Simulation summary

At the r2SCAN+D3(BJ) level, C34H42N6NiS4 (space group P-1) shows a minimum optical phonon frequency ω_min at the Γ point (imaginary modes negative) of 29.77 1/cm.
According to r2SCAN+D3(BJ), C32H30O8S2 (space group P-1) (at 2 GPa) has a minimum optical phonon frequency ω_min at the Γ point (imaginary modes negative) of 46.37 1/cm.
At the HISS level, ZrPd5Ga (space group P4/mmm) shows a minimum optical phonon frequency ω_min at the Γ point (imaginary modes negative) of 103.6 1/cm.
According to DFT (r2SCAN), AuInO2 (space group R-3m) has a minimum optical phonon frequency ω_min at the Γ point (imaginary modes negative) of 96.54 1/cm.
At the SevenNet-l3i5 (machine-learned potential) level, Cu3NiTe4 (space group P-43m) shows a minimum optical phonon frequency ω_min at the Γ point (imaginary modes negative) of 20.18 1/cm.
At the MACE-MPA-0 (machine-learned potential) level, Au4InSb3 (space group Cmmm) shows a minimum optical phonon frequency ω_min at the Γ point (imaginary modes negative) of 30.26 1/cm.
According to SevenNet-0 (machine-learned potential), Ni3Au8 (space group C2/m) has a minimum optical phonon frequency ω_min at the Γ point (imaginary modes negative) of 21.32 1/cm.
At the PET-OMAD-S+D3(BJ) (machine-learned potential) level, ordered In0.2Al0.8Sb0.8As0.2 (space group I-4) shows a minimum optical phonon frequency ω_min at the Γ point (imaginary modes negative) of 61.03 1/cm.
According to MACE-MPA-0 (machine-learned potential), Sn3PtS7Te (space group R3m) has a minimum optical phonon frequency ω_min at the Γ point (imaginary modes negative) of 57.45 1/cm.
At the DFT (PBEsol) level, Gd4PtHg2Ga (space group Pmmm) (-1.5% uniaxial strain along [010]) shows a minimum optical phonon frequency ω_min at the Γ point (imaginary modes negative) of 13.73 1/cm.
According to DFT (PBEsol), AgZnGa2 (space group Cmcm) has a minimum optical phonon frequency ω_min at the Γ point (imaginary modes negative) of 40.76 1/cm.
At the DFT (PBEsol) level, MgMnAu2 (space group Fm-3m) shows a minimum optical phonon frequency ω_min at the Γ point (imaginary modes negative) of 77.23 1/cm.
According to DFT (PBEsol), SrCo2Ga5 (space group Immm) has a minimum optical phonon frequency ω_min at the Γ point (imaginary modes negative) of 48.52 1/cm.
According to DFT (r2SCAN), CaAlGe (space group P-6m2) (on the lattice of BaAlGe) has a minimum optical phonon frequency ω_min at the Γ point (imaginary modes negative) of -77.49 1/cm.
At the PET-MAD-S 1.6 (machine-learned potential) level, AuCuSb (space group P2_13) shows a minimum optical phonon frequency ω_min at the Γ point (imaginary modes negative) of 35.19 1/cm.
At the DFT-LDA level, GaAlPSb (space group P3m1) (+2.25% shear strain between [0001] and [11-20]) shows a minimum optical phonon frequency ω_min at the Γ point (imaginary modes negative) of 54.10 1/cm.
At the SevenNet-l3i5 (machine-learned potential) level, Nb2Co4Al3 (space group P-3m1) shows a minimum optical phonon frequency ω_min at the Γ point (imaginary modes negative) of 63.18 1/cm.
At the r2SCAN+D3(BJ) level, C34H20F4O2 (space group P-1) (at 3 GPa) shows a minimum optical phonon frequency ω_min at the Γ point (imaginary modes negative) of 69.58 1/cm.
At the Stillinger-Weber (force field) level, Zn7S3Te4 (space group R3m) shows a minimum optical phonon frequency ω_min at the Γ point (imaginary modes negative) of 30.19 1/cm.
At the PET-OMat-S (machine-learned potential) level, Sr3NiSb2O9 (space group P-3m1) shows a minimum optical phonon frequency ω_min at the Γ point (imaginary modes negative) of -108.7 1/cm.
At the PET-OMAD-S (machine-learned potential) level, rock-salt LuBi (space group Fm-3m) (-1% uniaxial strain along [001]) shows a minimum optical phonon frequency ω_min at the Γ point (imaginary modes negative) of 95.88 1/cm.
At the DFT (PBEsol) level, ZrFe2Sb (space group P6_3/mmc) (remark: not the ground state) shows a minimum optical phonon frequency ω_min at the Γ point (imaginary modes negative) of 104.5 1/cm.
At the MACE-MPA-0 (machine-learned potential) level, Co3Ru2 (space group P4/mmm) shows a minimum optical phonon frequency ω_min at the Γ point (imaginary modes negative) of 67.23 1/cm.
At the PET-OMat-S (machine-learned potential) level, Co7Al2 (space group P-3m1) shows a minimum optical phonon frequency ω_min at the Γ point (imaginary modes negative) of 117.4 1/cm.
According to PET-OMAD-S (machine-learned potential), Pb2Cd3SnS6 (space group P3m1) has a minimum optical phonon frequency ω_min at the Γ point (imaginary modes negative) of 34.59 1/cm.
At the hybrid DFT (HSE06) level, YOs2GeP (space group I4mm) shows a minimum optical phonon frequency ω_min at the Γ point (imaginary modes negative) of 122.6 1/cm.
According to MACE-MPA-0 (machine-learned potential), CsHgNO3Cl2 (space group P6_3/mmc) has a minimum optical phonon frequency ω_min at the Γ point (imaginary modes negative) of -59.95 1/cm.
At the DFT (PBEsol) level, Pt8Cu (space group I4/mmm) shows a minimum optical phonon frequency ω_min at the Γ point (imaginary modes negative) of 97.38 1/cm.
At the PET-MAD-S 1.6+D3(BJ) (machine-learned potential) level, Ba2SrPbS4 (space group P2/m) shows a minimum optical phonon frequency ω_min at the Γ point (imaginary modes negative) of 36.48 1/cm.
According to DFT (PBEsol), LaW2SiGeC (space group P4mm) has a minimum optical phonon frequency ω_min at the Γ point (imaginary modes negative) of 116.4 1/cm.
According to MACE-MPA-0 (machine-learned potential), TiMn2Mg (space group P4/mmm) has a minimum optical phonon frequency ω_min at the Γ point (imaginary modes negative) of 95.54 1/cm.
According to DFT (PBEsol), half-Heusler MgCuSb (space group F-43m) (-1.5% biaxial strain in the (001) plane) has a minimum optical phonon frequency ω_min at the Γ point (imaginary modes negative) of 166.0 1/cm.